DFT results

r2SCAN predicts that PtTi7O16 [P-42m, no. 111] has a formation energy from the elements of -2.94 eV per atom.

PBEsol predicts that KMn8O16 [P4/n] has a highest magnetic moment on any atom of 2.20 μ_B, a saturation magnetization of 0.00 T, an absolute value of the spin polarization at EF of 0.00 % and an energy by which FM order is favored over the best competing order of -90 meV per magnetic atom.

r2SCAN gives BaZnSi [P-6m2, no. 187] an average vacancy-set energy of 1.74 eV.

r2SCAN predicts that TiTaN3 [R3c, no. 161] has a crystal density of 8.17 g/cm3, a decomposition energy (negative if stable) of 132 meV/atom and a cohesive energy of 6.74 eV per atom.